The neutral $\mathrm{Au_{Cu}}$ defect (next to 2 Au, 6 Cu and 4 Ga) in AuCu$_5$Ga$_2$ in I4/mmm (supercell of 32 atoms) was studied in r2SCAN, where its average outward relaxation of the first-neighbor shell around the defect equals 0.064 angstrom and its maximum host-atom displacement equals 0.108 angstrom.
A neutral Nb vacancy (site 4 of 4) in Nb4WSe10 in Cm (45-atom cell) was studied in r2SCAN+rVV10, where its average outward relaxation of the first-neighbor shell around the defect equals -0.029 angstrom and its maximum host-atom displacement equals 0.084 angstrom.
The neutral $\mathrm{Fe_{In}}$ defect in Ti$_6$FeIn$_2$ in P$\bar{6}$2m (supercell of 27 atoms) was studied in r2SCAN, where its average outward relaxation of the first-neighbor shell around the defect equals -0.161 angstrom and its maximum host-atom displacement equals 0.366 angstrom.
A V_{O}^0 center (site 6 of 6) in ZnKB3O6 in P-1 (44-atom supercell) was studied in HSE06, where its average outward relaxation of the first-neighbor shell around the defect equals -0.236 angstrom and its maximum host-atom displacement equals 0.499 angstrom.